Q: What does PET-OMat-S (machine-learned potential) give for the (11-20) surface of LaPtAs (P-6m2) (6.5 Å film)?
A: The surface energy is 1.07 J/m2.

Q: What does HSE give for the (001) facet of In2Hf (I41/amd) (13.4 Å film)?
A: The work function is 3.86 eV.

Q: What does r²SCAN give for Rh2S3 (Pbcn)?
A: The energy of formation is -0.65 eV/atom.
In experiments on Rh2S3 (Pbcn), the formation enthalpy is -262.47 kJ/mol (298 K).

Task: estimate the r2SCAN+SOC result for a sheet of SnSbTe3 (P21/m) (2 layers).
Answer: work function 4.91 eV

Q: What does r²SCAN give for AgPd2Sc2 (P4/mbm)?
A: The energy of formation is -0.72 eV/atom.

Q: What does r²SCAN give for the (001) facet of FeSc4Te (C2/c) (7.6 Å film)?
A: The mean distance to the nearest neighbour is 2.497 Å, the distance between the film's outermost nuclei is 6.214 Å and the shortest distance between two atoms is 2.209 Å.

Q: What does EAM (force field) give for CuAuPt4 (P4/mmm)?
A: The volume is 14.7 Å³/atom.

Task: estimate the rVV10 result for the (0001) facet of Au2Sb (P63/mmc) (4.3 Å film) (remark: doubtful).
Answer: density of states within about 0.2 eV of the Fermi level 0.635 states/eV per atom

Task: estimate the MACE-MPA-0 (machine-learned potential) result for the (010) facet of double perovskite CrCa2SbO6 (11.0 Å film).
Answer: surface energy 1.26 J/m2

Task: estimate the TM result for the (100) facet of PdSc2Si2 (P4/mbm) (9.5 Å film).
Answer: work function 3.65 eV

Task: estimate the GGA-PBEsol result for a neutral vacancy on the lanthanum sublattice (VLa) in Pd4Pt2La2B (I4/mmm) (36-atom cell).
Answer: density of states within about 0.4 eV of the Fermi level 0.280 states/eV per atom

Q: What does MS1 give for Ge substituting for Si (next to 3 Co, 4 Hf, 1 Nb and 1 Si) in HfNbCoSi2 (C2/m) (1 in 12) (remark: doubtful: it includes the strain energy of another functional's geometry)?
A: The substitution energy is 0.38 eV.

Task: estimate the TASK result for the (010) facet of ordered Mg0.5Hg0.5S (Pmc21) (21.0 Å film).
Answer: ionization energy 6.52 eV

Q: What does r²SCAN give for LiNaS (P4/nmm)?
A: The theoretical widest gap near the Fermi level is 3.881 eV and the theoretical gap between filled and empty levels is 3.881 eV.

Task: estimate the HSE result for the (11-20) surface of ScAl2 (P6/mmm) (8.9 Å film).
Answer: density of states within about 0.2 eV of the Fermi level 0.410 states/eV per atom

Task: estimate the HSE result for the (001) surface of gamma-MnO2 (C2/m) (10.5 Å film) (remark: not the ground state).
Answer: net moment 1.00 μB/atom